Computed values

Within PBEsol on r2SCAN geometries, the recoil ejection of SiCl from the surface of Si(111):H (1 H per top Si) + 0.9 HCl/nm² (SiCl recoiling as a unit along the outward normal, bound to the surface by 3 Si–Si bonds, its Si initially 2.24 Å below the uppermost atom, 1.15 nm² supercell at 0 K) (remark: the same calculation in r2SCAN missed its lab check on differences between elements' cohesive energies) is found to have a frozen-atom removal energy (to take neutral SiCl far away with every atom frozen) of 6.13 eV.